intermetallic Pt$_{9}$Al [P$\bar{6}$2m] / GGA-PBEsol / mass density 19.89 g/cc / signed distance to the hull of all other phases (positive above) 30 meV/atom / density of states at the Fermi level 1.30 per eV per atom
NdOsSi3 [I4mm], (101) surface / r²SCAN / surface energy γ 1.56 J m-2
Na2GaAlSe4 [I-42m] / HSEsol / ΔE$_{f}$ -1.07 eV per atom
calcium scandium oxide Ca$_{2}$Sc$_{2}$O$_{5}$ [Pbam] / r²SCAN / mass density 3.72 g/cc / signed distance to the hull of all other phases (positive above) 36 meV/atom / cohesion energy 6.48 eV per atom